ZnGaAlTe4 in I-4, #82 by r²SCAN shifted to the HSE06 gap+SOC → RI at 589 nm (polarization ⊥ c) 3.23, real part of the refractive index for E ∥ c at 589 nm 3.21
GaV2Cl6 in C2/m, #12 by r²SCAN+U+rVV10 → shortest V–Cl bond length 2.43 Å, shortest Ga–Cl bond length 2.62 Å
C11H9CuIN3O in P-1, #2 by r²SCAN+rVV10 → bulk modulus divided by modulus of rigidity 3.27, compressional wave velocity 2.85 km/s, S-wave velocity V_S 1.33 km/s, average speed of sound 1.50 km/s, Θ_D 196 K, minimum phonon thermal conductivity 0.59 W m-1 K-1
YNi3AlB in P6/mmm, #191 by DFT (r2SCAN) → second-order elastic constant C11 232 GPa, second-order elastic constant C12 123 GPa, second-order elastic constant C13 96.7 GPa, second-order elastic constant C33 315 GPa, second-order elastic constant C44 81.5 GPa
Ta2V3Pt in P63/mmc, #194 by DFT (r2SCAN) → magnitude of C_Q(V) 3.00 MHz, position of the highest-frequency peak in the vanadium NQR spectrum 0.641 MHz
BaHg2 in P6/mmm, #191 by DFT (r2SCAN) (remark: metallic, and in good metals electrons carry most of the heat) → bulk modulus divided by modulus of rigidity 4.39, compressional wave velocity 1.94 km/s, S-wave velocity V_S 0.81 km/s, average speed of sound 0.92 km/s, Θ_D 86 K, minimum phonon thermal conductivity 0.20 W m-1 K-1
WNBr3 in P-1, #2 by hybrid DFT (HSE06) → calculated minimum direct energy gap 2.21 eV, calculated E_g^SOC 2.10 eV, calculated E_g^dir (with SOC) 2.18 eV
C3H4KN9O3 in P-1, #2 by r²SCAN+rVV10 → density-of-states mass of conduction electrons 20 mₑ, electron effective density of states (Nc) at 300 K 2.2e+21 cm⁻³, energy separation between the two lowest conduction bands 0.00 eV, hole effective mass m_h* 34 mₑ, hole density-of-states effective mass 13 mₑ, N_v at 300 K 1.2e+21 cm⁻³